{"compound": "nickel monosilicide (NiSi)", "space_group": "Pnma, No. 62", "system": "bound C–vacancy pair, with the vacancy on the Si site,, C next to 5 Ni, including the vacancy's formation, C taken from diamond, removed Si referred to the pure element", "method": "r2SCAN+rVV10 on rescaled r2SCAN geometries", "remark": "not checked against measurements", "dissolution energy neglecting zero-point vibrations [eV]": 3.37}
{"compound": "bare Ni(111)", "system": "recoil ejection of Ni from the surface, kick along the outward normal to the Ni atom, which has 9 Ni-Ni bonds to the surface and is outermost, 0.62 nm² cell at 0 K, one trajectory after a recoil of 6.479 eV", "method": "r2SCAN molecular dynamics", "largest force drawing Ni back toward the surface [eV/Å]": 2.31, "nickel height increase Δh at peak force [Å]": 1.74, "outgoing angle θ_out measured from the normal as the Ni gets clear of the surface [°]": 3, "surface-parallel component of the Ni kinetic energy at escape [eV]": 0.00, "kinetic energy Ek of the slab as the nickel atom comes free of the surface [eV]": 0.06, "max. displacement in the slab as the Ni gets clear [Å]": 0.15}
{"compound": "Ga vacancy near the interface between HfO2 and GaAs(110)", "system": "7.1 Å into the GaAs from interface 2, the lower (110) face of GaAs against HfO2, at a site bonded to 4 As", "method": "TASK", "remark": "one site in one model; the same calculation in HSE06 missed its lab check", "(-2/-3) charge transition level above the VBM of GaAs [eV]": 0.64}
{"compound": "amorphous In-Ga-Zn oxide (In:Ga:Zn = 2:3:1)", "system": "Zn atom (bonded to 4 O; 3.27 Å from the defect) at an O vacancy (charge +2; the missing O was bonded to 2 In and 1 Ga; nearest metals In at 2.1 Å, In at 2.4 Å, Ga at 2.8 Å, Ga at 3.1 Å and Zn at 3.3 Å)", "method": "LAK on r2SCAN geometries", "remark": "such values missed their lab check; a learned potential made the glass; includes a lasting rearrangement of the glass", "nuclear quadrupole coupling constant C_Q of ⁶⁷Zn [MHz]": 22.9}
{"compound": "amorphous In-Ga mixed oxide with a molar In-to-Ga ratio of 1:2", "system": "O atom (bonded to 3 Ga at 1.84 to 2.11 Å), defect-free, quenched sample 7", "method": "r2SCAN", "remark": "such values missed their lab check; a learned potential made the glass", "¹⁷O QCC (C_Q) [MHz]": 4.50, "EFG asymmetry parameter η": 0.64}
{"compound": "missing oxygen atom with 2 added fluorine atoms near the interface of o-Hf0.5Zr0.5O2(100) on a-Al2O3", "system": "0.0 Å into the amorphous Al2O3 from interface 1", "method": "r2SCAN", "remark": "one site in one model; a metastable level in HSE06; the glass itself may hold the carrier; includes a wider rearrangement of the stack; the same calculation in HSE06 missed its lab check", "(+1/0) charge transition level above the VBM of orthorhombic Hf0.5Zr0.5O2 [eV]": 0.69}
{"compound": "α-alumina", "system": "yttrium-gallium pair (YAl–GaAl), in its lowest form at each charge", "method": "HSE06", "remark": "not checked against measurements", "(0/2-) thermodynamic transition level above the valence band edge [eV]": 7.34, "pressure coefficient of ε(0/-2) − EV [meV/GPa]": 43, "pressure coefficient of EC − ε(0/-2) [meV/GPa]": 8}
{"compound": "a-InGaZnO4 with 6.9 surface OH sites per nm²", "system": "band of the Si-O stretch of O bonded to Ga and Si (mixed with the scissor of SiH2 bonded to two O; one mode per cell) at the reacting site after the step O-SiH3* + H2O → O-SiH2(OH)* + H2 (earlier: SiH3(NiPr2) binds at O-H and loses NiPr2 as HNiPr2), 1.2 nm² cell", "method": "rev-vdW-DF2", "remark": "such values missed their lab check in r2SCAN+rVV10; one small patch, and a learned potential made the glass; the product may have lower forms", "wave number (harmonic) [1/cm]": 955}